DFT results

orthorhombic Hf2GeN2O3 in #36 / r2SCAN+rVV10 / E_form -2.24 eV per atom
Sr2ZrSnO6 in P4/mbm / SCAN (remark: doubtful: it includes the strain energy of another functional's geometry) / E_form -3.10 eV per atom
CoCu in P-3m1 / PBE+rVV10L (remark: doubtful: it includes the strain energy of another functional's geometry) / E_form 0.05 eV per atom
monoclinic PdTaNbSe6 in #8 / r2SCAN meta-GGA (remark: doubtful: it includes the strain energy of another functional's geometry) / E_form -0.79 eV per atom
tetragonal Al3GaTe4 in #121 / DFT (PBEsol) / E_form -0.11 eV per atom
rhombohedral Mg6As2PBr3 in #155 / DFT (PBEsol) / E_form -0.78 eV per atom
tetragonal MgZnO2 in #123 / DFT-LDA / E_form -2.21 eV per atom
monoclinic RuNiGe2 in #4 / DFT (PBE) / E_form -0.27 eV per atom
cubic NaLi3TiSe4 in #215 / r2SCAN meta-GGA / E_form -1.37 eV per atom
orthorhombic Mg5ZnCdSe7 in #44 / PET-OMat-S (machine-learned potential) / E_form -1.00 eV per atom
orthorhombic Ru4GeSi in #31 / DFT (PBEsol) / E_form -0.27 eV per atom
TiNbSi4 in Amm2 / DFT (PBE) / E_form -0.49 eV per atom